DFT results

With PBEsol, we obtain for Au9MnHf2 in P4/mmm, #123 (lattice fixed to that of Nb2MnAu9) (remark: doubtful) an average DOS within approximately ±0.4 eV of the Fermi level of 0.824 states/eV per atom.
With PBEsol, we obtain for HgPbTe2 in C2/m, #12 (C2/m atomic arrangement) an average DOS within approximately ±0.4 eV of the Fermi level of 0.338 states/eV per atom.